Simulation summary

crystal & space group & system & functional & remark & result \\
\hline
Hf4C2AsTe & No. 187 & N replacing C (NC), sublattice concentration 1/8 & optPBE-vdW & - & DOS within ~0.4 eV of E_F 0.294 states/eV per atom \\
ScZr2Zn3 & No. 123 & neutral vacant Zn site (VZn) (next to 4 Sc and 4 Zr), 24-atom supercell, referenced to the pure elements & GGA-PBEsol & - & defect formation energy 1.8 eV \\
Ti6ZnBi & No. 187 & Pb replacing Bi (PbBi), sublattice concentration 1/6 & PET-OMat-S (machine-learned potential) & - & ΔE_sub 0.1 eV \\
La2IrAu3Al4 & P-4m2 & neutral Ir-on-La antisite, 30-atom cell & r²SCAN & - & DOS within ~0.4 eV of E_F 0.511 states/eV per atom \\
Hf3Se2 & - & neutral vacant Hf site (VHf) (10-fold site) in a sheet, 20 atoms/cell & HSE & - & work function φ 4.3 eV \\
strontium orthogermanate & No. 14 & P replacing O (PO) (site 1 of 4), sublattice concentration 1/16 & r2SCAN+rVV10 & - & total magnetization of the cell 1 μ_B; maximum site-projected spin moment 0.393 μ_B \\
Fe5Sn & P2/m & - & MACE-MPA-0 (machine-learned potential) & - & volume per atom 13 Å^3/atom \\
PtNi2Al3 & P-3m1 & (10-10) surface, 7.2 Å film & HSE & - & computed VBM–CBM gap 0.0 eV \\
In4PAs3 & Pmn21 & (010) surface, 17.1 Å film & HSE & - & electron affinity (EA) 4.1 eV \\
ZnTeMoO6 & No. 18 & vanadium replacing Mo, sublattice concentration 1/4 & r2SCAN+rVV10 & - & total magnetization of the cell 1 μ_B; maximum site-projected spin moment 0.212 μ_B \\
Rb2SrCdAs2 & No. 115 & Ga replacing Cd (GaCd), sublattice concentration 1/4 & SOGGA & doubtful: it includes the strain energy of another functional's geometry & ΔE_sub 0.6 eV \\
ScBi3O6 & No. 14 & neutral vacant O site (VO) (site 1 of 3), 40-atom supercell, referenced to the pure elements & GGA-PBEsol & - & defect formation energy 3.7 eV \\
Cs3TlGa2O6 & No. 12 & - & DFT-LDA & doubtful & reciprocal of the direction-averaged inverse hole effective mass 0.744 m_0 \\
ordered Ta0.25Nb0.75Al3 & No. 10 & neutral Ta-on-Al antisite (TaAl) (site 3 of 6), 32-atom supercell, referenced to the pure elements & BEEF-vdW & doubtful: it includes the strain energy of another functional's geometry & defect formation energy 1.9 eV \\
TiVMo2N4 & P-6m2 & (11-20) surface, 5.6 Å film & r2SCAN+SOC & - & DOS within ~0.2 eV of E_F 0.630 states/eV per atom \\
Co3ZnC & No. 166 & Ga replacing Zn (GaZn), sublattice concentration 1/7 & r²SCAN & doubtful: the cells may be in different spin or electronic states, so their differences needn't come from the stated change & DOS within ~0.4 eV of E_F 0.734 states/eV per atom; DOS spin polarization near E_F -41.21 %; total magnetization of the cell 23.4 μ_B; maximum site-projected spin moment 1.352 μ_B \\